Calculated properties

Na3Pa2ZrSe6 (C2/m) by r2SCAN meta-GGA => calculated band gap including spin-orbit coupling 0.00 eV
Mg-Pd-Au compound Mg4Pd5Au4 (I4/m) by r2SCAN meta-GGA => calculated band gap including spin-orbit coupling 0.00 eV
Mg-Zn-Sn compound Mg4ZnSn3 (P4/mmm) by r2SCAN meta-GGA => calculated band gap including spin-orbit coupling 0.00 eV
calcium iridium antimonide (CaIrSb) (Pnma) by r2SCAN meta-GGA => calculated band gap including spin-orbit coupling 0.00 eV
Pd2Pt5Bi (Pbam) by r2SCAN meta-GGA => calculated band gap including spin-orbit coupling 0.00 eV
Sr-Pd-Bi compound SrPd2Bi2 (P2_1/m) by r2SCAN+rVV10 => calculated band gap including spin-orbit coupling 0.00 eV; vs experiment: SrPd2Bi2 (CaBe2Ge2 type, P4/nmm): band gap = 0 eV (a metal, no gap)
Sr-In-Sn compound Sr2InSn4 (P2_1/m) by r2SCAN meta-GGA => calculated band gap including spin-orbit coupling 0.00 eV
Pt2GeBi3 (Pm) by r2SCAN+rVV10 => calculated band gap including spin-orbit coupling 0.00 eV
magnesium tin phosphide (MgSnP14) (Pnma) by r2SCAN meta-GGA => calculated band gap including spin-orbit coupling 1.58 eV
hafnium selenide (Hf3Se) (Cmcm) by r2SCAN meta-GGA => calculated band gap including spin-orbit coupling 0.00 eV
CuScGeTe3 (Cmcm) by HSE06 hybrid DFT => calculated band gap including spin-orbit coupling 0.00 eV
Hf-Co-Cu compound HfCo4Cu (F-43m) by r2SCAN meta-GGA => calculated band gap including spin-orbit coupling 0.00 eV
niobium iridium selenide (Nb3Ir2Se10) (P-1) by r2SCAN+rVV10 => calculated band gap including spin-orbit coupling 0.00 eV
Mg-Pt-Al compound MgPtAl3 (Pnma) by r2SCAN meta-GGA => calculated band gap including spin-orbit coupling 0.00 eV
Cs5BaI6 (C2/m) by r2SCAN+rVV10 => calculated band gap including spin-orbit coupling 0.00 eV
Ca-Ag-Bi compound Ca6Ag5Bi (Immm) by r2SCAN meta-GGA => calculated band gap including spin-orbit coupling 0.00 eV